First-principles data

At the r2SCAN level, tetragonal GaIr<sub>5</sub>Sc<sub>4</sub> (P4/mmm) shows an interband ε2 (3 eV) of 7.9 and an interband ε2 (5 eV) of 17.
At the r2SCAN level, tetragonal ScTi<sub>2</sub>W (P4/mmm) shows a unscreened plasma energy of free electrons of 3.85 eV, a least unscreened plasma energy over polarisations of 3.29 eV, a lowest plasmon of 13.48 eV, a sunlight absorbed by an opaque piece of 45 %, a daylight through a 10 nm film of 22 % and a width of hyperbolic range of 0.00 eV.
At the r2SCAN+rVV10 level, hexagonal IrSb<sub>2</sub>Y<sub>6</sub> (P-62m) shows an elastic constant (C11) of 110 GPa, an elastic constant (C12) of 60.9 GPa, an elastic constant (C13) of 48.9 GPa, an elastic constant (C33) of 110 GPa and an elastic constant (C44) of 49.8 GPa.
According to r2SCAN, monoclinic Al<sub>2</sub>Au<sub>3</sub>Mg<sub>2</sub> (C2/m) has a quadrupole coupling size (Al) of 5.68 MHz and a highest NQR line (Al) of 1.70 MHz.
According to r2SCAN, Mg2Zn2Ga3 (C2/m) has an electrons per atom (filled shells, Zn 3d) of 10, a band centre from the Fermi level (filled shells, Zn 3d) of -7.85 eV, an electrons per atom (filled shells, Ga 4s) of 1.4, a band centre from the Fermi level (filled shells, Ga 4s) of -5.89 eV, an electrons per atom (filled shells, Ga 4p) of 2.6 and a band centre from the Fermi level (filled shells, Ga 4p) of -3.68 eV.
At the r2SCAN shifted to the HSE06 gap level, monoclinic AcCs<sub>3</sub>F<sub>7</sub> (Cm) shows a refractive index at 589 nm (along b) of 1.44, a refractive index at 589 nm (at 21° from a) of 1.45 and a refractive index at 589 nm (at 14° from c) of 1.56.
At the r2SCAN level, Au8Zn2Sn (C2/m) shows a reflectance (450 nm) of 67 %, a reflectance (550 nm) of 72 %, a reflectance (633 nm) of 75 % and a reflectance (650 nm) of 76 %.
According to r2SCAN, natisite-type Li<sub>2</sub>O<sub>5</sub>SiTi has a shear modulus of 68.6 GPa, a Young's modulus of 171 GPa, a Poisson ratio of 0.25, a density of 3.11 g/cm³, a hydrostatic bulk modulus of 106 GPa and a universal anisotropy index of 0.83.
At the r2SCAN level, tetragonal HfRh<sub>4</sub>Y<sub>3</sub> (P4/mmm) shows a states at Fermi level with spin-orbit coupling of 0.51 per eV per atom and a cohesive energy with spin-orbit coupling of 5.80 eV/atom.
At the r2SCAN level, RbCuCoSe3 (P21/m) shows a resistivity times mean free path along worst axis of 639 ×10⁻¹⁶ Ω m².
At the r2SCAN level, cubic CaGaInMg (F-43m) shows a states at the Fermi level of 0.22 per eV per atom.
According to r2SCAN, monoclinic Ga<sub>3</sub>PtY<sub>2</sub> (Cm) has an absorption of a small sphere in water (400 to 700 nm) of 16 μm²/μm³ and an absorption of a small sphere in water (700 to 1350 nm) of 5.5 μm²/μm³.
According to r2SCAN, monoclinic AsCa<sub>6</sub>NP<sub>2</sub> (P2<sub>1</sub>/c) has a hole mass (at 8° from the normal to the ab plane) of 1.8 m_e, a hole mass (at 8° from a) of 3.5 m_e and a hole mass (along b) of 3.6 m_e.
At the r2SCAN level, orthorhombic Cd<sub>2</sub>O<sub>3</sub>Zn (Imm2) shows a mean electron effective mass of 0.08 m_e.
At the r2SCAN level, ScPd6Cu (Fm-3m) shows a nearest neighbours (Pd–Cu) of 2.77 Å and a nearest neighbours (Sc–Pd) of 2.77 Å.
At the r2SCAN level, monoclinic Sb<sub>2</sub>SiZr (Pm) shows a permittivity at 633 nm (ε1) of 12 and a permittivity at 633 nm (ε2) of 29.
According to r2SCAN, orthorhombic Ag<sub>2</sub>Ca<sub>5</sub>Rh<sub>2</sub> (Cmce) has an interband ε2 (3 eV) of 8.4 and an interband ε2 (5 eV) of 2.4.
According to r2SCAN, monoclinic K<sub>2</sub>MgNp<sub>3</sub>O<sub>12</sub> (C2/m) has a net magnetic moment of 0.06 μB/atom.
At the r2SCAN + spin-orbit coupling level, orthorhombic Co<sub>2</sub>NiPd<sub>6</sub> (Fmmm) shows a magnetic anisotropy constant of 1.12 MJ/m³, a magnetic anisotropy energy of 0.29 meV per magnetic atom, a magnetic anisotropy field of 4.2 T, a magnetic hardness parameter of 1.76, a bound on the energy product of 90 kJ/m³ and a spin magnetisation of 0.67 T.
According to r2SCAN, tetragonal AuBaNiSn<sub>2</sub> (P4/nmm) has a computed band gap with spin-orbit coupling of 0.00 eV.
At the r2SCAN level, tetragonal CoPt<sub>2</sub>Ti (I4/mmm) shows an interband ε2 (0.5 eV) of 4.2, an interband ε2 (0.75 eV) of 8.9, an interband ε2 (1 eV) of 16, an interband ε2 (1.25 eV) of 25, an interband ε2 (1.5 eV) of 35 and an interband ε2 (2 eV) of 34.
According to r2SCAN+U, tetragonal Bi<sub>2</sub>FeO<sub>6</sub>Zn (P4mm) has a mean Bader charge (Bi) of 1.96 e, a mean Bader charge (Zn) of 1.36 e, a mean Bader charge (Fe) of 1.88 e and a mean Bader charge (O) of -1.19 e.
At the r2SCAN level, La2C (Fd-3m) shows a mean Bader basin volume (La) of 30.8 Å³ and a mean Bader basin volume (C) of 19.6 Å³.
At the r2SCAN+rVV10 level, NiTb6Br10 (P-1, triclinic) shows a mean electron effective mass of 0.75 m_e.